Computed values

- rhombohedral cadmium chloride (CdCl2) in #166, atomically thin sheet, 4 monolayers: PET-OMAD-S+D3(BJ) (machine-learned potential) cleavage energy 0.3 J/m2
- rhombohedral bismuth telluride (Bi2Te3) in #166, atomically thin sheet, 3 monolayers: MACE-MPA-0+D3(BJ) (machine-learned potential) cleavage energy 0.5 J/m2
- α-GeSe in Pnma, sheet, 2 layers: rev-vdW-DF2 (remark: doubtful) cleavage energy 0.5 J/m2
- orthorhombic WMoSe4 in #51, atomically thin sheet, 3 monolayers: PBE+D3(BJ) cleavage energy 0.6 J/m2
- Sn3S5Se in Cm, sheet, 1 layer: PBE+D3(BJ) cleavage energy 0.3 J/m2
- Sb6SSe4Te4 in Cm, sheet, 2 layers: PET-MAD-S 1.6+D3(BJ) (machine-learned potential) cleavage energy 0.4 J/m2
- trigonal Hf3Se5S in #157, atomically thin sheet, 1-layer slab: rev-vdW-DF2 cleavage energy 0.3 J/m2
- hexagonal niobium diselenide (NbSe2) in #194, atomically thin sheet, 2 monolayers: PBE+D3(BJ) cleavage energy 0.6 J/m2
- P-gold(I) bromide, atomically thin sheet, 2 monolayers: PBE+D3(BJ) cleavage energy 0.3 J/m2
- monoclinic ZrSn3S8 in #12, atomically thin sheet, 2 monolayers: rev-vdW-DF2 cleavage energy 0.3 J/m2
- monoclinic NbMoSe4 in #8, atomically thin sheet, 1-layer slab: PBE+D3(BJ) cleavage energy 0.6 J/m2
- trigonal zirconium ditelluride (ZrTe2) in #164, atomically thin sheet, 4 monolayers: PBE+D3(BJ) cleavage energy 0.6 J/m2